First-principles data

O<sub>8</sub>P<sub>2</sub>Zn<sub>3</sub> [C2/c, No. 15], uniaxially strained by +2.4% along [010], zero transverse strain; DFT-PBE; strain energy: 2.005 meV per atom; axial stress under uniaxial loading (tensile positive): 2.429 GPa
CdCu<sub>2</sub>Se<sub>4</sub>Si [I-4, No. 82], (001) in-plane biaxial strain of -1.2%; PET-OMAD-S (machine-learned potential); strain energy: 1.283 meV per atom; mean biaxial stress (tension positive): -0.787 GPa
wurtzite AlN [P6<sub>3</sub>mc, No. 186], (11-20)-plane biaxial strain: +2.4%, cell clamped out of plane; PET-OMat-S (machine-learned potential); strain energy: 16.80 meV per atom; mean biaxial stress (tension positive): 10.16 GPa
SnSi5 [P3m1], +2.4% biaxial strain in the (0001) plane, other dimensions held; GFN1-xTB (tight binding); strain energy: 13.29 meV per atom; mean biaxial stress (tension positive): 3.495 GPa
CuF<sub>4</sub>Na<sub>2</sub> [P2<sub>1</sub>/c, No. 14], (100) in-plane biaxial strain of +1.5%; PET-OMat-S (machine-learned potential); strain energy: 1.425 meV per atom; mean biaxial stress (tension positive): 1.169 GPa
Ge<sub>5</sub>Si [Imm2, No. 44], under uniaxial strain of -2% in the [100] direction; DFT (LDA); strain energy: 4.048 meV per atom; axial stress under uniaxial loading (tensile positive): -3.071 GPa
Pb3Sn2S2Se3 [R3m], +3% biaxial strain in the (001) plane; DFT-PBE; strain energy: 5.844 meV per atom; mean biaxial stress (tension positive): 1.240 GPa
Cs<sub>2</sub>O<sub>6</sub>SSeZn [R-3m, No. 166], (0001) in-plane biaxial strain of +1%; MACE-MPA-0 (machine-learned potential); strain energy: 1.294 meV per atom; mean biaxial stress (tension positive): 1.122 GPa
CdSSe<sub>2</sub>Zn<sub>2</sub> [Cm, No. 8], under uniaxial strain of -1% in the [100] direction; DFT-PBEsol; strain energy: 0.558 meV per atom; axial stress under uniaxial loading (tensile positive): -0.765 GPa
Mo<sub>2</sub>W<sub>5</sub> [I4/mmm, No. 139], (001) in-plane biaxial strain of +2.4%; PET-MAD-S 1.6 (machine-learned potential); strain energy: 22.34 meV per atom; mean biaxial stress (tension positive): 9.373 GPa
alpha-quartz SiO2 [P3121], -1% biaxial strain in the (0001) plane; Vashishta (force field); strain energy: 0.604 meV per atom; mean biaxial stress (tension positive): -0.782 GPa
rutile O<sub>2</sub>Sn [P4<sub>2</sub>/mnm, No. 136], (001) in-plane biaxial strain of +2.4%; rigid-ion Morse (force field); strain energy: 16.70 meV per atom; mean biaxial stress (tension positive): 8.971 GPa